Computed values

reaction AlH3(N(CH3)3)* → AlH3* + N(CH3)3* on Ir(111) precovered with 3.1 acac per nm², 1.61 nm² cell, acac: acetylacetonate / rev-vdW-DF2 (remark: this method missed its lab check on clean surfaces' barriers; the layer has a lower arrangement that the search missed; the barrier may be far too high, as the path may not begin at the reactant's lowest pose; the layer rearranges into a higher form than its reference, and a lower one may exist; the search may have missed a lower arrangement of the layer; only an estimate, as no saddle converged; the clean surface's cell may differ in width; the clean surface's value is doubtful) / transition-state energy relative to that on the clean surface, both referenced to the gas phase 0.75 eV
CH3CH2I* → CH3CHI* + H* on Ru(0001) with 1.3 2,4-dimethylpentadienyl ligands per nm² preadsorbed, 1.59 nm² cell, dmpd: 2,4-dimethylpentadienyl / optB88-vdW//rev-vdW-DF2 (remark: the same calculation in rev-vdW-DF2 missed its lab check on clean surfaces' barriers; only an estimate, as no saddle converged; the clean surface's cell may differ in width; the clean surface's value is doubtful; further bonds break past the saddle) / transition-state energy relative to that on the clean surface, both referenced to the gas phase 0.86 eV
elementary step Ti(CH3)Cl3(ads) + H(ads) → TiCl3(ads) + CH4(ads) on C54-TiSi2(111) (Si termination) precovered with 17.6 H nm⁻², supercell area of 1.36 nm² / r²SCAN+rVV10//rev-vdW-DF2 (remark: the same calculation in rev-vdW-DF2 missed its lab check on clean surfaces' barriers; the layer has a lower arrangement that the search missed; the barrier may be far too high, as the path may not begin at the reactant's lowest pose; the surface itself rearranges; the layer rearranges into a higher form than its reference, and a lower one may exist; the search may have missed a lower arrangement of the layer; may include a further rebuilding of the surface) / transition-state energy relative to that on the clean surface, both referenced to the gas phase 0.86 eV
reaction Rh(C2H4)2(acac)* → Rh(CH3C(O)CHC(CH2)O)(C2H4)2* + H* on Rh(211) precovered with 11.2 H per nm², 1.78 nm² cell, acac: acetylacetonate / RPBE//rev-vdW-DF2 (remark: it binds differently on the clean surface) / transition-state energy relative to that on the clean surface, both referenced to the gas phase 0.98 eV
the reaction SiH3CH3* → CH3* + SiH3* on Si-terminated tetragonal MoSi2(112) precovered with 16.9 F per nm², 1.24 nm² cell / rev-vdW-DF2 (remark: this method missed its lab check on clean surfaces' barriers; the layer has a lower arrangement that the search missed; the surface itself rearranges; the layer rearranges into a higher form than its reference, and a lower one may exist; may include a further rebuilding of the surface; the clean surface was searched harder than the layer; it binds differently on the clean surface) / transition-state energy relative to that on the clean surface, both referenced to the gas phase 2.35 eV
reaction Cu(dmap)2* → Cu(dmap)* + dmap* on Al-terminated θ-CuAl2(001) precovered with 15.9 Al per nm², 1.83 nm² cell, dmap: 1-dimethylamino-2-propoxide / RPBE//rev-vdW-DF2 (remark: the surface itself rearranges; the clean surface was searched harder than the layer; it binds differently on the clean surface; the clean surface's value is doubtful) / transition-state energy relative to that on the clean surface, both referenced to the gas phase 0.26 eV